Calculated properties

With DD-r2SCAN, we obtain for the complex formed by substitutional aluminum and interstitial nickel in diamond cubic Si (#227) (spin magnetic moments of 1 and 0 μB in charge states 0 and -1, respectively) a mass-weighted displacement ΔQ between charge states 0 and -1 of 2.73 amu^½ Å and a maximum ionic displacement between the 0 and -1 charge states of 0.33 Å.
With r2SCAN ΔSCF on r2SCAN+rVV10 geometries, we obtain for a surface Pt atom (bonded to 9 Pt, and to C of the adsorbate; 0.1 Å above the adsorbate-free surface's top heavy atom; one of 5 alike) beside the adsorbed product of the step Co(C5H5)(CO)* → Co(C5H5)* + CO* (earlier: CoCp(CO)2 dissociates at its bond to CO) on bare Pt(111) surface (coverage 0.94 × 10¹⁴ cm⁻²) (remark: its lab check passed, but had no case like this; the program warned about the relaxation's electronic state; the product may have lower forms) an E<sub>B</sub>(Pt 4f7/2) (E<sub>F</sub> = 0, calibrated to one experimental line) of 71.22 eV, a Pt 4f7/2 core-level shift with respect to the substrate line of 0.16 eV, a Pt 4f7/2 initial-state shift vs. the substrate line of -0.18 eV and a final-state contribution to the Pt 4f7/2 core-level shift relative to the substrate peak of 0.34 eV.
With DD-PBE0 on HSE06 geometries, we obtain for the complex formed by a phosphorus-on-carbon substitution and a phosphorus-on-silicon substitution in 4H-SiC (4H polytype, charge +1, spin 1/2, on the hexagonal site of C and the quasi-cubic site of Si, about Cs symmetry, nucleus: C with 1 P at 1.79 Å and 3 Si at 1.90 to 1.93 Å, 1.79 Å from the atom with the most spin, mean of 2 alike) (remark: this charge is never the stable one) an isotropic HFCC for ¹³C of 25.1 MHz, a b(¹³C) (where A∥ = a + 2b) of 1.95 MHz and a spin density integrated over the atom's Voronoi cell of 0.030 electrons.
Calculations on interstitial bromine (Br<sub>i</sub>) diffusion in zircon (ZrSiO<sub>4</sub>) (path: the lowest for long-range travel along one line, charge +1) with DFT-r2SCAN (remark: a rival form or path lies close; not checked against measurements) yield a migration volume (positive if pressure raises the barrier) of 3.7 Å³, a ∂E<sub>m</sub>/∂ε<sub>biax</sub> in the (001) plane, tensile strain positive of -127 meV/%, a minimum strain derivative of the migration barrier over orientations, uniaxial stress along [100] (tensile strain positive) of -193 meV/% and a max. dE_m/dε over orientations (uniaxial stress ∥ [100], tensile ε > 0) of 71 meV/%.
Calculations on WOF3 adsorbed on Si-terminated tetragonal WSi2(112) precovered with 12.1 O per nm² (1.24 nm² cell) with rev-vdW-DF2 (remark: this method missed its lab check on clean surfaces; the surface itself rearranges; the layer rearranges into a higher form than its reference, and a lower one may exist; may include a further rebuilding of the surface) yield a binding energy to the surface (negative if bound) of -1.74 eV.
Calculations on a C atom (bonded to 3 C, and to Ru of the surface) of intact adsorbed (2,4-dimethylpentadienyl)(ethylcyclopentadienyl)ruthenium on bare, unpassivated (110) RuAl (coverage 1.00 × 10¹⁴ cm⁻²) with RPBE ΔSCF on r2SCAN+rVV10 geometries (remark: its lab check passed, but had no case like this; partly dissociated, with a bond stretched by over 18%) yield an E<sub>B</sub>(C 1s) (E<sub>F</sub> = 0, calibrated to one experimental line) of 284.66 eV.
With B3LYP-D4/C-PCM with no outer waters, we obtain for aqueous [Bi(C2H8N2)(OH)(H2O)4]²⁺ (distorted pentagonal bipyramidal, singlet, ligand bound by 2 amine N; ligand, in any protonation state: ethylenediamine) a shortest Bi–N(amine) bond length of 2.408 Å, a longest Bi–N_amine bond length of 2.433 Å, a bond length R(Bi–OH) of 2.153 Å, a shortest Bi–OH2 bond length of 2.645 Å and a greatest bismuth–oxygen bond length to an aqua ligand of 2.870 Å.
With ωB97M-V//ωB97X-D3(BJ), we obtain for the homogeneous gas-phase protolytic reaction between WBr₃Cl₂ and HCl producing WBr₂Cl₃ and HBr (remark: this method missed its lab check on transition metals' reaction enthalpies; strong spin-orbit coupling is left out) an enthalpy change from reactants to products at 298 K of 0.7 kJ mol⁻¹, a Δ<sub>r</sub>G(100 °C, 1 bar) of 1.9 kJ mol⁻¹, a Δ<sub>r</sub>G(200 °C, 1 bar) of 2.1 kJ mol⁻¹, a Δ<sub>r</sub>G(300 °C, 1 bar) of 2.2 kJ mol⁻¹ and a Δ<sub>r</sub>G(400 °C, 1 bar) of 2.4 kJ mol⁻¹.
With rev-vdW-DF2, we obtain for the reaction AlH(Me-amd)* → AlH* + Me-amd* on Al-terminated Ni2Al3(10-11) (Me-amd: N,N'-dimethylacetamidinate) (remark: this method missed its lab check) a barrier height from the adsorbed reactant to the transition state of 0.74 eV.
With HISS, we obtain for a dangling bond on a Si atom bonded to three N, with O added, near the interface of Si<sub>3</sub>N<sub>4</sub> on the polar orientations of Al<sub>0.25</sub>Ga<sub>0.75</sub>N (1.0 Å deep in a-Si<sub>3</sub>N<sub>4</sub> on N-face Al<sub>0.25</sub>Ga<sub>0.75</sub>N (000-1), interface 2) (remark: one site in one model; a lower structure may be missing; the passivant also bonds to other atoms; its rebonding leaves an atom further out short of a bond; the same calculation in HSE06 missed its lab check) a trap energy E<sub>T</sub> − E<sub>V</sub> for the +1/-1 transition, with respect to the Al<sub>0.25</sub>Ga<sub>0.75</sub>N valence band of 2.53 eV.
Calculations on thermal ALD of IrSi on Si-terminated IrSi(011) (axes b < a < c) from IrH(PF3)4, then SiH3CH3 (doses: 10 Pa for 2 s then 100 Pa for 10 s, with 5 s purges) with a mean-field microkinetic model on r2SCAN+rVV10//rev-vdW-DF2 (worse than guessing on published processes) (remark: this model missed its lab check; growth from the precursor alone may be false; no growth of IrSi, with solid C favoured; that may be false, as this functional puts deposition too far uphill) yield a net growth per cycle (GPC) of Ir at 300 °C of 0.00 atoms/nm² and a net growth per cycle (GPC) of Si at 300 °C of 0.00 atoms/nm².
With DFT-r2SCAN, we obtain for the complex formed by a phosphorus-on-tellurium substitution and interstitial hydrogen in zinc-blende CdTe (#216) (charge 0, C3v symmetry, local vibrational mode: the 4th highest of 4) (remark: the structure may be metastable in r2SCAN) a harmonic vibrational frequency of 195 cm⁻¹ and a harmonic LVM frequency ω after D-for-H substitution at the defect of 193 cm⁻¹.
Calculations on the reaction In-O + H2S → In-SH + H-O of one molecule with one In-O bond in InGaZnO<sub>4</sub> in non-crystalline form (for one 2.19 Å In–O linkage taken as typical, its attacked In having 6 bonds to O and its outgoing O bridging 4 In at 108°, 112° and 139° to the linkage) with r2SCAN+rVV10 (remark: this method missed its lab check on reaction energies; a learned potential made the glass; other bonds change too; the search is unsure in glasses with a metal; the attacked bond doesn't fully break) yield a ΔG<sub>rxn</sub> (25 °C, each gas at 1 bar) of 2.78 eV, a ΔG<sub>rxn</sub> (400 °C, each gas at 1 bar) of 3.45 eV and a ΔG<sub>rxn</sub> (900 °C, each gas at 1 bar) of 4.30 eV.
With DFT-PBEsol, we obtain for La/W co-substituted rutile TiO<sub>2</sub> (2 La and 1 W per 16 f.u., each replacing one Ti) (lowest-energy configuration found, relaxed to zero stress, space group P1, ideal rutile axes with a ≤ b, single domain at 0 K and constant strain) (remark: the same calculation in r2SCAN+rVV10 missed its lab check; the rutile cell is partly reconstructed; the rutile cell can't hold a distortion that may lower it; the cell is polar, so this may be a frozen ferroelectric's response; undoped rutile TiO2 comes out much too soft) a smallest principal static dielectric constant ε<sub>s</sub>,min of 29.5, an intermediate principal static relative permittivity of 62.3 and a maximum static dielectric eigenvalue ε<sub>max</sub> of 74.2.
With PBE0-D4//rev-vdW-DF2, we obtain for the sublimation Al3(C5Me5)3H6(s) → Al3(C5Me5)3H6(g) (molecular crystal, space group Pna21, 4 formula units per primitive cell) (remark: the same calculation in rev-vdW-DF2 missed its lab check on differences between like compounds) an electronic sublimation energy (no vibrational corrections) of 138.3 kJ mol⁻¹, a ΔH<sub>subl</sub> at 298 K (est., static energy less 2RT) of 133.3 kJ mol⁻¹ and a D4 London dispersion contribution to the sublimation energy (no vibrations) of 169.4 kJ mol⁻¹.
With r2SCAN+rVV10, we obtain for an M-phase (P21/c) Hf<sub>0.5</sub>Zr<sub>0.5</sub>O<sub>2</sub> (-111) film with 6 layers of metal ions and vacuum on both sides (Hf and Zr in alternate planes, 2×1 cell, bare, doped with 2 Y for Hf and 1 O vacancy per 88 Å² cell, dopants in the second cation layer) (remark: not checked against measurements; includes a move of the O vacancy to the surface) a dopant formation energy with bixbyite Y<sub>2</sub>O<sub>3</sub> as source and monoclinic HfO<sub>2</sub> as sink of 0.454 eV per Y and a Δ(E<sub>vac</sub>,near − E<sub>vac</sub>,far) on doping (faces near to and far from the dopants) of -0.32 eV.